DFT results

Calculations on bismuth incorporated on the antimony sublattice in ordered LaAs0.5Sb0.5 (R-3m) (1 out of 7) with GGA-PBEsol yield a DOS within ~0.4 eV of E_F of 0.216 states/eV per atom. With r²SCAN, we obtain for ordered Hf0.5Zr0.5Zn2 (F-43m) a cell length a of 7.313 angstrom. With HSE06, we obtain for a neutral missing oxygen atom (next to 1 Si and 2 Sn) in HfSn2SiO8 (Immm) (24 atoms per supercell) a mean radial shift ⟨Δr⟩ of the defect's first neighbours (negative if inward) of -0.002 angstrom and a maximum host-atom displacement Δr_max of 0.251 angstrom. Calculations on a (110)-oriented surface of LaYNiCu (F-43m) (4.9 Å slab) with optB88-vdW yield a DOS within ~0.2 eV of E_F of 0.888 states/eV per atom. Calculations on Se substituting for I (site 2 of 3) in Ta3TeI7 (P63mc) (1 in 28) with HSE06+D3(BJ) (remark: doubtful: it includes the strain energy of another functional's geometry) yield an energy of substitution of 0.20 eV. Calculations on hydrogen incorporated on the oxygen sublattice (next to 1 Ge and 2 Si) in ordered Ge0.5Si0.5O2 (Cmmm) (1 out of 16) with r²SCAN yield a cell length a of 6.028 angstrom, a cell length b of 6.154 angstrom, a c-axis length of 2.811 angstrom, a ⟨d_NN⟩ (dopant site, 3-fold coordination) of 1.916 angstrom and a volume change per atom of 1.878 %. With revPBE0, we obtain for a neutral argon interstitial in BeZnTe2 (P-4m2) (32 atoms per supercell) a computed widest band gap in the vicinity of the Fermi level of 2.973 eV and a computed electronic gap between occupied and empty levels of 2.973 eV. Calculations on a (110) film of MgY2Ag (about 10 Å thick, with Cu for the outermost Ag) with GGA-PBEsol yield a DOS within ~0.2 eV of E_F of 1.086 states/eV per atom. Calculations on gallium incorporated on the silicon sublattice in TaMn2Si (Fm-3m) (1 out of 8) with r²SCAN yield a DOS within ~0.4 eV of E_F of 0.614 states/eV per atom, a spin polarization near the Fermi level of -92.66 %, a net spin magnetisation per cell of 9 μB and a maximum atom-resolved spin moment of 0.820 μB. Calculations on a neutral missing indium atom in Ti3In (Fm-3m) (32-atom cell, Ti-rich growth conditions) with GGA-PBEsol yield a ΔE_f of 2.18 eV. Calculations on neutral aluminum on the tin site in Pt5AlSn (P4/mmm) (28-atom simulation cell, with respect to the elemental phases) with LDA (remark: doubtful: it includes the strain energy of another functional's geometry) yield a ΔE_f of -0.86 eV. Calculations on TaRhCu3Ni (R3m) with MACE-MPA-0 (machine-learned potential) yield an average volume per atom of 12.7 Å^3/atom. With r²SCAN, we obtain for a neutral missing iodine atom (3-fold site) in RbBeI3 (C2/m) (30 atoms per supercell) a net spin magnetisation per cell of 1 μB and a maximum atom-resolved spin moment of 0.214 μB. With GGA-PBEsol, we obtain for antimony incorporated on the niobium sublattice in WC-type NbN (1 out of 18) a DOS within ~0.4 eV of E_F of 0.099 states/eV per atom. With GGA-PBEsol, we obtain for a thin film exposing the (001) face of LiCaAs (~8 Å thick, outermost Ca replaced by Cd) a computed VBM–CBM gap of 0.84 eV. Calculations on gallium incorporated on the indium sublattice (site 1 of 2) in In3Te4 (R-3m) (1 out of 12) with optPBE-vdW yield an energy of substitution of 0.23 eV. Calculations on a (11-20)-oriented surface of CoAuIn3 (P3m1) (4.5 Å slab) with r²SCAN+rVV10 yield a DOS within ~0.2 eV of E_F of 0.752 states/eV per atom. Calculations on YRh2As2 (P4/nmm) with AM05 yield a DOS within ~0.2 eV of E_F of 0.614 states/eV per atom. With r²SCAN+rVV10, we obtain for a neutral Ta-on-Co antisite in TaRhCoZn (F-43m) (32-atom cell) (remark: doubtful) a DOS within ~0.4 eV of E_F of 0.405 states/eV per atom, a spin polarization near the Fermi level of 16.98 %, a net spin magnetisation per cell of 9.415 μB and a maximum atom-resolved spin moment of 1.439 μB. Calculations on copper incorporated on the iridium sublattice in La2IrGe3 (P6/mmm) (1 out of 4) with r²SCAN+D3(BJ)+SOC yield a DOS within ~0.4 eV of E_F of 0.419 states/eV per atom. With PET-MAD-S 1.6 (machine-learned potential), we obtain for ordered Sn0.5Ge0.5C4 (Cm) a formation energy per atom of 0.97 eV/atom. With HSE06, we obtain for TiCoSn (Pnma) a DOS within ~0.4 eV of E_F of 0.358 states/eV per atom. Calculations on In4NP2As (Pm) with M06-SX yield a computed electronic gap between occupied and empty levels of 0.118 eV. Calculations on cobalt incorporated on the nickel sublattice in PdNiF6 (R-3) (1 out of 4) with HSE06 yield a computed widest band gap in the vicinity of the Fermi level of 1.740 eV, a computed electronic gap between occupied and empty levels of 1.740 eV, a net spin magnetisation per cell of 9 μB and a maximum atom-resolved spin moment of 2.722 μB. Calculations on a (010)-oriented surface of MgTe (Pmmn) (14.0 Å slab) with HSE06 yield a computed VBM–CBM gap of 3.22 eV. As measured, bulk MgTe (phase not stated) has a band gap of 3.49 eV. With GGA-PBEsol, we obtain for neutral palladium on the rhodium site in LaRhPd2Al4 (R-3m) (32 atoms per supercell) a DOS within ~0.4 eV of E_F of 0.493 states/eV per atom. Calculations on Sb substituting for Te in SrAgTeF (P4/nmm) (1 in 8) with r²SCAN+D3(BJ)-ATM (remark: doubtful: it includes the strain energy of another functional's geometry) yield an energy of substitution of 1.46 eV. With GGA-PBEsol, we obtain for Na substituting for Al in inverse Heusler Mn2CoAl (F-43m) (1 in 8) (remark: doubtful: the moment doesn't fit the electron count, so bands are partly filled on this k-mesh) a net spin magnetisation per cell of 14.22 μB and a maximum atom-resolved spin moment of 2.584 μB. With r²SCAN, we obtain for a (001)-oriented surface of Ca3Ir2Zn3 (Cmcm) (22.2 Å slab) a work function Φ of 3.83 eV. Calculations on tin incorporated on the germanium sublattice in Y2CdGe2 (P4/mbm) (1 out of 12) with optPBE-vdW yield a DOS within ~0.4 eV of E_F of 0.325 states/eV per atom. Calculations on a sheet of RuS (P4/nmm) (1 layer) with PET-OMAD-S (machine-learned potential) (remark: doubtful: it includes the strain energy of another functional's geometry) yield a formation energy per atom of -0.37 eV/atom. With WC, we obtain for a neutral native nitrogen interstitial in Hf4ZrTiN6 (P3) (36 atoms per supercell) a DOS within ~0.4 eV of E_F of 0.261 states/eV per atom.